Calculations on Li2Ga7 in Cm with a fit to the RPA's screening (on r²SCAN's bands) yield a range-separation parameter μ of 1.17 Å⁻¹.